Q: What does SevenNet-0 (machine-learned potential) give for a neutral Te-on-Ge antisite in a sheet of GaGeTe (24-atom cell, from the pure elements)?
A: The defect formation enthalpy ΔHf is 0.19 eV.

Q: What does AM05 give for neutral F at an interstitial site in MgO2Zn in R-3m, no. 166 (relative to the pure elements, supercell of 28 atoms) (remark: doubtful: it includes the strain energy of another functional's geometry)?
A: The defect formation enthalpy ΔHf is 2.18 eV.

Q: What does rVV10 give for a neutral Se-on-Mo antisite (next to 3 Se and 3 Te) in Mo2SeTe3 in P3m1 (24-atom cell, from the pure elements)?
A: The defect formation enthalpy ΔHf is 4.15 eV.

Q: What does PET-OMat-S+D3(BJ) (machine-learned potential) give for a neutral P vacancy (site 1 of 5) in GaIn4P5 in Cm, no. 8 (relative to the pure elements, supercell of 30 atoms)?
A: The defect formation enthalpy ΔHf is 2.04 eV.

Q: What does DFT (r2SCAN) give for a neutral Ga vacancy in MAX-phase CGaMo2 (relative to the pure elements, supercell of 32 atoms)?
A: The defect formation enthalpy ΔHf is 1.88 eV.

Q: What does DFT (r2SCAN) give for a neutral Sb vacancy (site 3 of 5) in Al4InSb5 in P1, no. 1 (relative to the pure elements, supercell of 30 atoms) (remark: doubtful: it includes the strain energy of another functional's geometry)?
A: The defect formation enthalpy ΔHf is 3.29 eV.

Task: estimate the PET-MAD-S 1.6 (machine-learned potential) result for a neutral S-on-Sn antisite in ZrSnS4 in Pc (24-atom cell, from the pure elements).
Answer: defect formation enthalpy ΔHf 2.56 eV

Q: What does revPBE give for a neutral Zn vacancy (site 2 of 2) in MgO3Zn2 in P31m, no. 157 (relative to the pure elements, supercell of 36 atoms) (remark: doubtful: it includes the strain energy of another functional's geometry)?
A: The defect formation enthalpy ΔHf is 5.62 eV.

Q: What does DFT-LDA give for a neutral Ni-on-S antisite defect in Co2NiS4 in I41/amd, no. 141 (relative to the pure elements, supercell of 28 atoms) (remark: doubtful: it includes the strain energy of another functional's geometry)?
A: The defect formation enthalpy ΔHf is 4.22 eV.

Q: What does SevenNet-0 (machine-learned potential) give for a neutral O vacancy (site 3 of 3) in Ge3O8Si in Immm, no. 71 (relative to the pure elements, supercell of 36 atoms)?
A: The defect formation enthalpy ΔHf is 4.74 eV.

Task: estimate the MACE-MPA-0 (machine-learned potential) result for a neutral Li vacancy (next to 5 Li, 3 N and 1 O) in Li16Nb2N8O in R-3 (27-atom cell, from the pure elements).
Answer: defect formation enthalpy ΔHf 1.34 eV

Q: What does PET-OMat-S (machine-learned potential) give for a neutral Si-on-Co antisite defect (6-fold site) in Co7Si6Zr4 in Im-3m, no. 229 (relative to the pure elements, supercell of 34 atoms)?
A: The defect formation enthalpy ΔHf is 2.04 eV.

Q: What does MACE-MPA-0 (machine-learned potential) give for a neutral Ir vacancy in pyrite-type IrTe2 (tellurium-rich, 24 atoms/cell)?
A: The defect formation enthalpy ΔHf is -0.70 eV.

Q: What does PET-OMat-S (machine-learned potential) give for a neutral Se vacancy (site 3 of 3) in SSe3W2 in P3m1, no. 156 (relative to the pure elements, supercell of 24 atoms) (remark: doubtful: it includes the strain energy of another functional's geometry)?
A: The defect formation enthalpy ΔHf is 2.69 eV.

Task: estimate the rev-vdW-DF2 result for a neutral Pd-on-Pt antisite defect in PdPtTe2 in R3m, no. 160 (relative to the pure elements, supercell of 28 atoms).
Answer: defect formation enthalpy ΔHf 0.04 eV

Q: What does DFT (PBEsol) give for a neutral Cd vacancy (site 1 of 4) in Cd4S3Se in P3m1, no. 156 (relative to the pure elements, supercell of 32 atoms) (remark: doubtful: it includes the strain energy of another functional's geometry)?
A: The defect formation enthalpy ΔHf is 3.94 eV.